First-principles data

Within r²SCAN, Ir6MoTi in P-6m2 is found to have a magnitude of C_Q(Mo) of 1.49 MHz and a highest Mo NQR frequency of 0.447 MHz.

Within r2SCAN+U, Cu2F5Li in Cmcm is found to have a magnitude of C_Q(Cu) of 125 MHz and a highest Cu NQR frequency of 66.2 MHz.

Cs2Cu2HfSe4 in C222 was studied in r2SCAN+rVV10, where its magnitude of C_Q(Hf) equals 760 MHz, its highest Hf NQR frequency equals 163 MHz, its electric field gradient (EFG) V_zz at selenium nuclei equals 11.9 ×10²¹ V/m² and its quadrupole asymmetry parameter for selenium equals 0.68.

Within r2SCAN+U, CoSc2TiO6 in R3 is found to have a magnitude of C_Q(Ti) of 10.7 MHz and a highest Ti NQR frequency of 2.28 MHz.

NaBeSb in P63/mmc was studied in r²SCAN, where its magnitude of C_Q(Be) equals 1.11 MHz, its highest Be NQR frequency equals 0.554 MHz, its electric field gradient (EFG) V_zz at antimony nuclei equals 5.28 ×10²¹ V/m², its quadrupole asymmetry parameter for antimony equals 0.00, its magnitude of C_Q(Sb) equals 69.3 MHz and its highest Sb NQR frequency equals 20.8 MHz.

CoHfSc2 in Cmcm was studied in r²SCAN, where its magnitude of C_Q(Hf) equals 1192 MHz, its highest Hf NQR frequency equals 248 MHz, its electric field gradient (EFG) V_zz at cobalt nuclei equals 8.11 ×10²¹ V/m², its quadrupole asymmetry parameter for cobalt equals 0.92, its magnitude of C_Q(Co) equals 82.4 MHz and its highest Co NQR frequency equals 16.0 MHz.

Ga2In2Sr3 in C2/m was studied in r²SCAN, where its magnitude of C_Q(Ga) equals 17.8 MHz and its highest Ga NQR frequency equals 9.24 MHz.

Within r2SCAN+rVV10, KTl2BiBr6 in R3 is found to have a magnitude of C_Q(Bi) of 4.25 MHz and a highest Bi NQR frequency of 0.708 MHz.

HfZrAgAu in P4mm was studied in r²SCAN, where its magnitude of C_Q(Zr) equals 20.4 MHz, its highest Zr NQR frequency equals 6.11 MHz, its electric field gradient (EFG) V_zz at silver nuclei equals -4.10 ×10²¹ V/m² and its quadrupole asymmetry parameter for silver equals 0.00.

C14H15BrO4S in P-1 was studied in r2SCAN+rVV10, where its magnitude of C_Q(Br) equals 546 MHz and its highest Br NQR frequency equals 273 MHz.

Within r2SCAN+rVV10, Ag3Br6Cl2Tc in C2/m is found to have a magnitude of C_Q(Cl) of 28.3 MHz and a highest Cl NQR frequency of 15.1 MHz.

Within r2SCAN+rVV10, RbCuUSe3 in Cmcm is found to have a magnitude of C_Q(Cu) of 2.56 MHz and a highest Cu NQR frequency of 1.40 MHz.

Within r2SCAN+U, CaNiO9P2V in Pnma is found to have a magnitude of C_Q(Ni) of 20.5 MHz, a highest Ni NQR frequency of 10.3 MHz, an electric field gradient (EFG) V_zz at vanadium nuclei of 4.17 ×10²¹ V/m², a quadrupole asymmetry parameter for vanadium of 0.97, a magnitude of C_Q(V) of 5.24 MHz and a highest V NQR frequency of 1.01 MHz.

Within r²SCAN, Ag3GaZn2 in Cmcm is found to have a magnitude of C_Q(Ga) of 6.60 MHz and a highest Ga NQR frequency of 3.56 MHz.

Cr2NiRu in P4/mmm was studied in r²SCAN, where its magnitude of C_Q(Ni) equals 2.68 MHz, its highest Ni NQR frequency equals 1.34 MHz, its electric field gradient (EFG) V_zz at ruthenium nuclei equals 2.32 ×10²¹ V/m², its quadrupole asymmetry parameter for ruthenium equals 0.00, its magnitude of C_Q(Ru) equals 25.9 MHz and its highest Ru NQR frequency equals 7.76 MHz.

Tutton's salt K2Zn(SO4)2·6H2O was studied in r²SCAN, where its magnitude of C_Q(Zn) equals 11.9 MHz, its highest Zn NQR frequency equals 3.53 MHz, its electric field gradient (EFG) V_zz at sulfur nuclei equals -0.73 ×10²¹ V/m², its quadrupole asymmetry parameter for sulfur equals 0.48, its magnitude of C_Q(S) equals 1.22 MHz and its highest S NQR frequency equals 0.634 MHz.

Within r²SCAN, Ca3S8Sc3Zn in R-3m is found to have a magnitude of C_Q(Zn) of 0.647 MHz, a highest Zn NQR frequency of 0.194 MHz, an electric field gradient (EFG) V_zz at scandium nuclei of 1.30 ×10²¹ V/m², a quadrupole asymmetry parameter for scandium of 0.29, a magnitude of C_Q(Sc) of 6.90 MHz and a highest Sc NQR frequency of 1.47 MHz.

Within r2SCAN+U, CaF5V in P2_1/c is found to have a magnitude of C_Q(V) of 9.48 MHz and a highest V NQR frequency of 2.03 MHz.

Ga2PdPtSr in P4/nmm was studied in r²SCAN, where its magnitude of C_Q(Pd) equals 51.8 MHz and its highest Pd NQR frequency equals 15.6 MHz.

GaMgO4Rh in P4_122 was studied in r²SCAN, where its magnitude of C_Q(Ga) equals 10.5 MHz, its highest Ga NQR frequency equals 5.82 MHz, its electric field gradient (EFG) V_zz at rhodium nuclei equals 1.25 ×10²¹ V/m² and its quadrupole asymmetry parameter for rhodium equals 0.16.

Within r²SCAN, double perovskite IrLuO6Sr2 is found to have a magnitude of C_Q(Lu) of 143 MHz and a highest Lu NQR frequency of 29.5 MHz.

Sc6CoAs2 in P-62m was studied in r²SCAN, where its magnitude of C_Q(As) equals 5.61 MHz and its highest As NQR frequency equals 2.80 MHz.

Co2Ga2IrMn2Pt in P-4m2 was studied in r²SCAN, where its magnitude of C_Q(Ga) equals 6.43 MHz and its highest Ga NQR frequency equals 3.63 MHz.

Within r²SCAN, Ga3NbSc2 in Cmmm is found to have a magnitude of C_Q(Nb) of 35.2 MHz and a highest Nb NQR frequency of 5.39 MHz.